Simulation summary

Task: estimate the PBEsol result for the (010) surface of NbWGeSi3 (Amm2) (9.2 Å film).
Answer: surface energy 2.3 J/m2

Task: estimate the PBE result for an orthorhombic Al$_{2}$Ba$_{3}$Si$_{2}$(010) slab (Immm) (film thickness 10.0 Å) (remark: doubtful: it includes the strain energy of another functional's geometry).
Answer: surface energy 0.8 J/m2

Task: estimate the RPBE result for the (110) facet of sphalerite (zinc sulfide) (film thickness 5.7 Å).
Answer: surface energy 0.5 J/m2

Task: estimate the rigid-ion Morse (force field) result for the (100) surface of Mg4ZnO5 (C2/m) (4.3 Å film).
Answer: surface energy 3.0 J/m2